formula	symmetry	system	method	wire-grid polarisation extinction ratio for 365 nm light [dB]	transmittance of the wire-grid polariser at a wavelength of 365 nm [%]
Zr4FePt intermetallic	I422	-	Meep, on r2SCAN	26.0	66
Sc2Ni2Sn intermetallic	P4/mbm	-	Meep, on r2SCAN	29.1	66
magnesium vanadium oxide MgVO3	Cmcm	-	Meep, on r2SCAN+U with the gap of HSE06	0.0	96
AlB2-type TaB2	P6/mmm	-	Meep, on r2SCAN	17.1	61
Sc2Ni2Tl intermetallic	P4/mbm	-	Meep, on r2SCAN	28.1	66
LuWO4	P2/c	-	Meep, on r2SCAN+U with the gap of HSE06	1.6	93
Mn2Ga5 intermetallic	P4/mbm	-	Meep, on r2SCAN	36.4	64
niobium molybdenum selenide NbMoSe4	P-6m2	-	Meep, on r2SCAN	24.0	68
Ti6AuIn	Pm-3	gap: HSE06, wavelength: 365, period: 100, width: 30, height: 150	Meep, on PBEsol	24.8	65
Y2MgPd3 intermetallic	P-3m1	-	Meep, on r2SCAN	15.9	65
Ba3Mg4Sn4 intermetallic	Immm	-	Meep, on r2SCAN	26.9	68
Pt4Cu3Ga intermetallic	Pmmm	-	Meep, on r2SCAN	26.0	67